DFT-r2SCAN predicts that LiSb3O8 (P21/c) has a ΔE_f of -1.6 eV atom⁻¹.

the Boltzmann equation for a metal (on r2SCAN's electron-phonon coupling, with PBEsol's spin-orbit correction) predicts that 1T-silicon ditelluride has a r2SCAN electron mean free path at 300 K, including any spin-orbit correction of 2.8 nm, a r2SCAN electron-phonon resistivity at 300 K, SOC-corrected where applicable of 101.73 μΩ-cm, a line resistivity at 8 nm linewidth and 300 K (square cross-section, r2SCAN with any spin-orbit coupling correction) of 88.0 μΩ-cm, a τ_Drude (300 K, r2SCAN, SOC-corrected where applicable) of 4.9 fs, an electrical resistivity anisotropy ratio (max/min) of 11.31 and a phonon contribution to the resistivity at T = 300 K along the best-conducting axis of 70.82 μΩ-cm.